{"compound": "skutterudite Ge3Ir2Se3", "method": "perturbation theory (r2SCAN)", "electronic permittivity, as AMSET was given it": 13.7}
{"compound": "intermetallic Y3Pd2Zn9", "space_group": "Immm", "system": "(1 0 1) face", "method": "DFT (r2SCAN)", "surface energy [J/m2]": 1.37}